{"compound": "NH4PdCl3", "space_group": "P-4m2", "method": "r2SCAN", "ΔEf [eV per atom]": -0.67}